| crystal | case | functional | remark | A_iso(⁶⁷Zn) [MHz] | smallest-magnitude principal component of the zinc-67 hyperfine interaction [MHz] | principal value of A(⁶⁷Zn) with the second-largest magnitude [MHz] | principal ⁶⁷Zn HFCC (largest in magnitude) [MHz] |
|---|---|---|---|---|---|---|---|
| amorphous indium gallium zinc oxide with an atomic ratio of In:Ga:Zn = 1:1:4 | Zn atom (neighbours O at 1.90, 1.96 and 1.96 Å; H at 1.71 Å; nearest metal Zn at 2.69 Å; 1.71 Å from the defect) at interstitial H (charge 0; as H on metal; nearest metals Zn at 1.7 Å, In at 2.0 Å, Zn at 2.7 Å, In at 2.8 Å and Zn at 3.2 Å) | HSE06 on r2SCAN geometries | a learned potential made the glass; the structure isn't a minimum in HSE06; the isotropic part lacks core polarization; this form is never the stable one in HSE06 | -70.0 | -60.3 | -64.4 | -85.3 |
| gallium zinc oxide (amorphous, 1 Ga per 5 Zn) | Zn atom (neighbours O at 1.95, 2.00, 2.05 and 2.07 Å; nearest metal Zn at 2.74 Å; 3.98 Å from the defect) at an O vacancy (charge +1; the missing O was bonded to 4 Zn; nearest metals Zn at 1.8 Å, Zn at 2.1 Å, Zn at 2.3 Å, Zn at 2.5 Å and Zn at 3.4 Å) | HSE06 on r2SCAN geometries | not checked against measurements; a learned potential made the glass; the isotropic part lacks core polarization; this form is never the stable one in HSE06 | 11.2 | 10.7 | 10.9 | 11.9 |